DFT results

Au4Ti (I4/m), hydrogen at an interstitial site by r2SCAN → M_tot(host cell + one H atom) − M_tot(host cell) 0.07 Bohr magnetons